- Mg$_{3}$Y$_{2}$Co$_{2}$ (space group C2/m): MACE-MPA-0 (machine-learned potential) bulk modulus 54 GPa
- Ta2W3 (space group I4/mmm): PBEsol bulk modulus 276 GPa